Computed values

According to r2SCAN+rVV10, PdHfSe4 (space group P2/m) has an electronic DOS in a window of about ±0.2 eV centered on the Fermi energy of 0.187 states/eV per atom.
At the DFT (PBEsol) level, HgMg5Te6 (space group Cm) shows a volume per atom of 34 A^3/atom.
At the PET-OMAD-S (machine-learned potential) level, ScGaN2 (space group P4/mmm) shows an energy difference ΔE with respect to the R-3m ordered configuration of 58.95 meV atom⁻¹.
At the MACE-MPA-0 (machine-learned potential) level, NbTaS5 (space group Cm) shows a volume per atom of 27 A^3/atom.
At the RPBE level, CoNiCuGa (space group F-43m) shows a formation energy per atom of 0.0 eV atom⁻¹.
At the DFT (PBE) level, hexagonal close-packed iridium (-2% isotropic strain within the (0001) plane) shows a unit-cell edge length a of 2.694 angstrom, a lattice parameter c of 4.535 angstrom, a density of 22.39 g/cm3, an avg. NN distance r_NN of 2.694 angstrom, a minimum distance from Ir to its nearest neighbors of 2.694 angstrom and a distance from iridium to the furthest atom in its first coordination sphere of 2.750 angstrom. Measurements on unstrained Ir (fcc, Fm-3m) find a density of 22420 kg/m³ (290 K).
At the DFT (PBE) level, Ge3Sn (space group C2/m) shows a formation energy per atom of 0.0 eV atom⁻¹.
According to DFT (PBE), SnMn3C (space group Pm-3m) (-2% isotropic strain within the (001) plane) has a density of 8.544 g/cm3, an avg. NN distance r_NN of 2.079 angstrom, a minimum distance from Mn to its nearest neighbors of 1.909 angstrom, a distance from manganese to the furthest atom in its first coordination sphere of 1.971 angstrom and a strain component in the direction normal to (001) of 1.207 %.
According to DFT (PBEsol), an isolated sheet of MnCdCl4 (in-plane ε_xx = ε_yy = +3.6%) has an avg. NN distance r_NN of 2.564 angstrom, a thickness between the outermost atoms of 2.693 angstrom, a minimum distance from Mn to its nearest neighbors of 2.543 angstrom and a distance from manganese to the furthest atom in its first coordination sphere of 2.560 angstrom.
According to WC, vanadium dioxide(R) (ferromagnetically ordered) has a net magnetization of 0.3 μB per atom.
At the DFT (PBEsol) level, VNbTaN3 (space group P3m1) (uniaxial ε_[0001] = +3%, ε_⊥ = 0) (remark: doubtful) shows an electronic DOS in a window of about ±0.2 eV centered on the Fermi energy of 0.092 states/eV per atom.
According to DFT (PBE), DyCaSrSbO6 (space group F-43m) has an electronic DOS in a window of about ±0.2 eV centered on the Fermi energy of 0.658 states/eV per atom, a spin polarization ratio near the Fermi energy of -100 % and a maximum local spin moment of 4.819 μ_B.
According to rev-vdW-DF2, half-Heusler BiPtLu has an electronic DOS in a window of about ±0.2 eV centered on the Fermi energy of 0.078 states/eV per atom.
At the optB86b-vdW level, FeBC (space group P6_3mc) shows an electronic DOS in a window of about ±0.2 eV centered on the Fermi energy of 0.464 states/eV per atom, a spin polarization ratio near the Fermi energy of -27.10 % and a maximum local spin moment of 2.458 μ_B.
At the DFT-LDA level, Pt5Y (space group P6/mmm) shows a volume per atom of 17 A^3/atom.
According to PET-OMat-S (machine-learned potential), CaMn2SbBi (space group P3m1) has an elastic modulus C44 of 9.72 GPa.
According to DFT (PBEsol), Mg3SbBi (space group P3m1) (under biaxial strain of +1.6% in the (0001) plane, other dimensions fixed) (remark: without LO-TO splitting) has a highest Γ-point phonon frequency of 232 cm^-1.
At the DFT (PBEsol) level, TiScN2 (space group P4/mmm) shows a volume per atom of 10 A^3/atom.
According to DFT (PBEsol), Cu2Ni (space group I4/mmm) has a density of 9.434 g/cm3, an avg. NN distance r_NN of 2.475 angstrom, a unit-cell edge length a of 2.488 angstrom, a lattice parameter c of 10.57 angstrom and an average nearest-neighbor distance at the 12-coordinate Ni site of 2.479 angstrom.
At the DFT (PBE) level, lead indium niobate (space group Amm2) shows an electron effective mass of 0.80 m_0.
At the PET-MAD-S 1.6 (machine-learned potential) level, GeSiO4 (space group C2/m) shows a volume per atom of 9 A^3/atom.
At the DFT (PBEsol) level, SnCd2Se2Te (space group P3m1) (at 3 GPa) shows a calculated band gap of 0.0 eV.
According to r2SCAN+D4, low quartz (silica) (+3.6% isotropic strain within the (0001) plane) (remark: doubtful) has a hole conductivity effective mass (directional harmonic mean) of 3.288 m_0.
At the DFT-LDA level, Y2Ti2O5S2 (space group I4/mmm) shows a calculated minimum vertical band gap of 0.566 eV. Experiment gives it a band gap of 1.9 eV.
According to AM05, In2SbAs (space group P-4m2) (remark: doubtful: it includes the strain energy of another functional's geometry) has a relative energy vs. the I-42d polymorph of 12.87 meV atom⁻¹.
According to DFT-LDA, InSc2N3 (space group Immm) (on the lattice of YSc2N3) has a calculated band gap of 1.0 eV.
At the MACE-MPA-0 (machine-learned potential) level, AgAs2 (space group I4/mcm) (remark: without LO-TO splitting) shows a highest Γ-point phonon frequency of 202 cm^-1.
At the r2SCAN+rVV10 level, FeCoSn2 (space group P6/mmm) shows a net magnetization of 0.8 μB per atom.
At the DFT (PBEsol) level, orthorhombic ZnSiN2 (space group Pna21) (+1.5% uniaxial strain along [100]) shows a hole conductivity effective mass (directional harmonic mean) of 1.150 m_0, an energy difference ΔE with respect to the unstrained lattice of 2.189 meV atom⁻¹ and an axial stress under uniaxial loading (tensile positive) of 4.680 GPa.
At the MACE-MPA-0+D3(BJ) (machine-learned potential) level, CaLiHGeO4 (space group P2_1) shows a G_VRH of 46.74 GPa and a VRH-averaged elastic modulus E of 117.7 GPa.
At the MACE-MPA-0 (machine-learned potential) level, Al4TaTi (space group Imma) (uniaxial strain ∥ [010]: +1.5%) shows a volume per atom of 16 A^3/atom.
According to DFT (PBE), Ge2SiN4 (space group R3m) (-1.5% isotropic strain within the (0001) plane) has a volume per atom of 9 A^3/atom.